GaAlInScO6 [R3]
functional: GW (G₀W₀@PBEsol)
calculated band gap: 4.9 eV

(110) β-cobalt aluminide surface, d_slab = 9.9 Å
functional: PBEsol
calculated band gap: 0.0 eV
expt.: bulk CoAl (Pm-3m): band gap = 0 eV (metallic, no gap)

WMoSi4 (tungsten molybdenum silicide), (010) film, t_film ≈ 8 Å, surface ∥ parent {001}_tet
functional: PBE
calculated band gap: 0.0 eV

Tl2ZnI4 (thallium zinc iodide) [P21]
functional: AM05
calculated band gap: 2.8 eV